Computed values

Within DFT (PBEsol), Sn2Zn4CdMg5 in I4/mmm is found to have a cell volume per atom of 19 Å³/atom.

Within DFT (PBEsol), Al2W3TaTi4 in P4mm is found to have a formation energy of -0.2 eV/atom.